Task: estimate the r²SCAN result for the 96 O atoms in a-InGaZnO4 cooled at a rate of 3 × 10¹² K/s (defect-free, melt-quenched sample 1) (remark: not checked against measurements; a learned potential made the glass).
Answer: mean initial-state O 1s binding-energy shift (of the 5 bonded to 2 Ga and 1 Zn, relative to the mean of all) 0.14 eV, mean initial-state O 1s binding-energy shift (of the 4 bonded to 3 Ga, relative to the mean of all) 0.09 eV, mean initial-state O 1s binding-energy shift (of the 3 bonded to 1 Ga and 2 Zn, relative to the mean of all) -0.33 eV, mean initial-state O 1s binding-energy shift (of the 3 bonded to 1 Ga and 3 Zn, relative to the mean of all) 0.18 eV, mean initial-state O 1s binding-energy shift (of the 8 bonded to 2 In and 1 Ga, relative to the mean of all) -0.24 eV and mean initial-state O 1s binding-energy shift (of the 4 bonded to 2 In and 2 Ga, relative to the mean of all) 0.32 eV